DFT results

- otherwise clean Si(001)-2×1, band of the Ge-Si stretch of SiH bonded to Ge and two Si (mixed with the motion of the slab's own bonds; one mode per cell) at the reacting site after the step SiH2* → SiH* + H* (bridging neighbouring atoms of two dimers in one row (Si and Ge)), 2.4 nm² cell: DFT-PBEsol (remark: not checked against measurements; the product may have lower forms; less sure, as it couples to atoms that were held; rough, from few k-points) IIR per cell (in-plane, x + y) 45 km/mol
- amorphous SiO2 with 4.1 OH per nm², band of the antisymmetric deformation of CH3 bonded to Si (4 modes per cell) at the reacting site after the step O-H* + SiMe3Cl → O-SiMe2Cl* + CH4, 1.5 nm² cell: DFT-PBEsol (remark: not checked against measurements; one small patch, and a learned potential made the glass; the product may have lower forms; rough, from few k-points) IIR per cell (in-plane, x + y) 14 km/mol